First-principles data

| Formula | Space group | Case | expt. | Theory | Calculated bandgap [eV] |
|---|---|---|---|---|---|
| CaSr | P4/mmm | 1/1 SL | - | DFT (r2SCAN) | 0.00 |
| Nb2Ta2CN2 | Pmm2 | 2/2 SL | - | DFT-PBEsol | 0.00 |
| MoSe2 | - | sheet | - | LDA (VWN) | 1.56 |
| SiGe | I-4m2 | 3 + 3 superlattice | Si0.5Ge0.5 (alloy, amorphous): optical gap = 1.45 eV (film, hydrogenated a-Si,Ge:H, about 50 at.% Ge, glow discharge, Tauc plot) | DFT-PBE | 0.50 |
| InTe | - | sheet, two layers, turned 180°, Te over a hollow | - | DFT (r2SCAN) | 1.39 |
| PtAg | Pmmn | 4/4 SL | - | DFT-PBE | 0.00 |
| PdPtNi2Ge4 | Pm | 1 + 1 superlattice | - | DFT (r2SCAN) | 0.00 |
| W2FeMnSi4 | Pmm2 | 1/1 SL | - | r2SCAN+rVV10 | 0.00 |
| zinc-blende GaN | F-43m | - | band gap = 3.28 eV (zincblende, 0 K) | DFT-PBE | 1.54 |
| CuLiSb | P63mc | - | - | DFT-PBEsol | 0.00 |
| Zn3LiNaTe4 | P-43m | 1/1 SL | - | HSE06@PBE | 2.02 |
| Zr3Nb3Hg2 | R32 | 1 + 1 superlattice | - | DFT-PBEsol | 0.00 |
| indium monoselenide (InSe) | - | 2D slab | - | hybrid DFT (HSE06) | 2.46 |
| In2CuNaI8 | P3m1 | 1/1 SL | - | r2SCAN+D3(BJ) | 0.00 |
| Zn2SeS | Cm | - | - | HSE06@PBE | 2.71 |
| HfSnCO | R3m | - | - | LAK | 2.38 |